Simulation summary

Calculations on a free-standing (010) film of 6 cation layers cut from monoclinic (P21/c) Hf0.5Zr0.5O2 (Hf and Zr in alternate planes, 2×1 cell, bare) with one-shot HSE06 on r²SCAN+rVV10 orbitals and geometries (remark: this method missed its lab check; the k-mesh can miss a band edge) yield an ionisation energy I from bulk Ev (mean of top and bottom faces) of 8.90 eV. Calculations on an ordered monolayer of the silanetriol C18H40O3Si (O-H* + R-Si(OH)3 → O-Si(OH)2R* + H2O, R = octadecyl) on hydroxylated α-Al2O3(0001) slab with 15.3 bridging OH per nm² of surface (3.41 molecules per nm², 2 per cell) with rev-vdW-DF2 (remark: the silanes aren't cross-linked) yield a gauche defect count of the molecular tails of 0 per cell, an average number of molecule–surface bonds of 1 per molecule and a mean Si_ads–O_surf bond length of 1.66 angstrom. Calculations on the etch step (*CH2)2(*O)SiF + HCl(g) → (*CH2)(*O)SiClF + *CH3 (HCl breaking the Si-C back bond; CH2 in place of two of the site's O neighbours) on α-cristobalite SiO2(101) with 4.9 single Si-OH groups per nm² (1.63 nm² cell) with r²SCAN+rVV10 yield a ZPE(TS) − ZPE(adsorbed state) of 0.05 eV, a ΔZPE of the transition state relative to the separated reactants of 0.11 eV, a ΔZPE_ads (before reaction) of 0.06 eV and a ZPE(product) − ZPE(separated reactants) of 0.18 eV. Calculations on a two-atom system of uncharged Cu and Kr in free space (lowest electronic state found) with scalar-relativistic r²SCAN yield an E_HOMO at R = 1.2 Å of -3.44 eV, an E_HOMO at R = 1.3 Å of -3.53 eV, an E_HOMO at R = 1.4 Å of -3.58 eV, an E_HOMO at R = 1.5 Å of -3.62 eV, an E_HOMO at R = 1.6 Å of -3.66 eV and an E_HOMO at R = 1.8 Å of -3.77 eV. With PBE0-D3(BJ)/SMD//B3LYP-D4, we obtain for the cleavage of the Ga–As bond by H2SO4 in water for the Ga(OH)2(H2O)-AsH2 cluster model of GaAs (3 further explicit waters, etchant at 1 mol/L, its parts already together, a path on which the metal first binds the new group) (remark: this method missed its lab check; includes the metal's uptake of water; the metal may hold too few waters) a G_rel of the product complex (25 °C, reference: infinitely separated reactants) of -29.6 kJ mol⁻¹. With HSE06 (relaxed in HSE06), we obtain for oxygen interstitial (O_i) in a-In-Ga-Zn-O with In:Ga:Zn = 1:1:2 (at a site where it rests at charge 0 as a peroxide ion, with O bonded to Ga at 1.96 Å, Zn at 2.06 Å, and O bonded to Ga at 1.88 Å, Zn at 1.93 Å, Fermi level at the conduction band minimum, against ½O2) (remark: a learned potential made the glass; not checked against measurements, and a related check on crystals missed; one site in one model) an E_f (q = 0) of 1.08 eV, an E_f (q = -1) of -0.17 eV and an E_f (q = -2) of -1.76 eV. Calculations on 4H-SiC (P63mc) with As on 2.78% of the C sites (1.3×10²¹ cm⁻³) (periodic array of neutral dopants, site beside 4 Si (hexagonal), at the undoped r2SCAN lattice, site symmetry 3m, no spin-orbit coupling) with TASK on r²SCAN geometries (remark: not checked against measurements; another form is close in energy, and other methods may prefer it) yield an E(lowest split CBM level, doped) − E_CBM(undoped) of -0.193 eV, a spectral weight of the lowest level formed by splitting of the conduction band edge Ec of 88 %, a shift of the second-lowest split CBM level upon doping of 0.075 eV and a spectral weight of the second-lowest level of the split conduction band edge of 8 %. Calculations on w-ZnO:Mg with Mg at 16.7% of cation sites (stress-free, one quasi-random Zn40Mg8O48 cell, single domain) with HSE (remark: not checked against measurements) yield an e33 of 1.23 C/m², an e31 of -0.58 C/m², an e15 of -0.43 C/m² and an effective piezoelectric stress coefficient e31,f of a clamped film of -1.18 C/m². Calculations on a two-atom system of uncharged F and Cs in free space (lowest electronic state found, classical scattering by the repulsive part of the potential, by centre-of-mass energy) with scalar-relativistic Hartree-Fock (remark: not checked against measurements) yield a transport cross-section σtr at E = 100 eV of 3.33 Å², a transport cross-section σtr at E = 300 eV of 2.06 Å², a transport cross-section σtr at E = 1000 eV of 1.01 Å² and a transport cross-section σtr at E = 3000 eV of 0.465 Å². Calculations on interstitial N in beta-Si3N4 (space group P63/m) (net spin 1 μB at charge 0 and 0 μB at charge -1, in a metastable form at charge -1) with HISS (remark: such values missed their lab check) yield a photoluminescence linewidth at 0 K for recombination of a conduction-band electron with the defect in charge state 0 of 0.72 eV and a FWHM at 0 K of the luminescence from hole capture by a centre of charge -1 of 0.73 eV. With scalar-relativistic r²SCAN, we obtain for a two-atom system of uncharged S and Ru in free space (lowest electronic state found) an E_HOMO at R = 0.25 Å of -5.65 eV, an E_HOMO at R = 0.3 Å of -5.83 eV, an E_HOMO at R = 0.35 Å of -5.30 eV, an E_HOMO at R = 0.4 Å of -5.25 eV, an E_HOMO at R = 0.45 Å of -5.06 eV and an E_HOMO at R = 0.5 Å of -4.79 eV. Calculations on gaseous Ga(SiMe3)Cl2 (name: dichloro(trimethylsilyl)gallium) with ωB97X-D3(BJ) yield a Hirshfeld charge of the gallium atom of 0.38 e, a Hirshfeld charge on the trimethylsilyl ligand of 0.11 e and a Hirshfeld atomic charge of each Cl of -0.24 e. With r²SCAN, we obtain for Gd-doped polar orthorhombic ZrO2 (Pca2₁) with Gd on 6.25% of cation sites and charge-compensating vacancies on 1.56% of O sites ((111) film at +2% biaxial strain, one quasi-random Zr30Gd2O63 cell, uniform polarization reversal with the polar and spacer layers swapping roles) (remark: the same calculation in r2SCAN+rVV10 missed its lab check; real films switch at far lower fields) an intrinsic switching field from the maximum slope of the energy path, forward of 2.9 MV/cm and an intrinsic Ec from the steepest slope of the path (backward) of 4.0 MV/cm. Calculations on the gas-phase reaction NbF5 + H2O → NbF4(OH) + HF with ωB97M-V//PBE0-D3(BJ) (remark: not checked against measurements) yield a reaction enthalpy change, ΔH_rxn (298 K) of 26.2 kJ mol⁻¹, a reaction Gibbs free energy at 298 K and 1 bar of 24 kJ mol⁻¹, a reaction Gibbs free energy at 500 K and 1 bar of 22 kJ mol⁻¹ and a reaction Gibbs free energy at 700 K and 1 bar of 19 kJ mol⁻¹. Calculations on As on Al's site in alpha-AlF3 (space group R-3c) with r²SCAN with HSE06 band edges (remark: a further charge may be stable) yield a max. stable charge state q of 2 e and a lowest value of q among the stable charge states of -3 e. With transition-state theory on rev-vdW-DF2//r²SCAN+rVV10, we obtain for the reaction O-H* + Ru(tmm)(CO)3 → O-Ru(CO)3(tmm·H)* (Ru(tmm)(CO)3 = tricarbonyl(trimethylenemethane)ruthenium) at a full inhibitor layer of ethanol (bound by EtOH + OH* → C2H5O* + H2O; 5.6 per nm²), less one molecule per cell, on Cu2O(100) with bridging OH at an areal density of 5.6/nm², standing in for copper's native oxide (1.43 nm² cell, gas at 10 Pa) (remark: not checked against measurements; the product can fall back, so it assumes a further step that takes 1 s; with estimated vibrations) a log10 of the site-normalized net reaction rate in s⁻¹ at 150 °C, with competing channels neglected of -26.9, a log10 of the site-normalized net reaction rate in s⁻¹ at 250 °C, with competing channels neglected of -24.4 and a log10 of the site-normalized net reaction rate in s⁻¹ at 350 °C, with competing channels neglected of -22.7.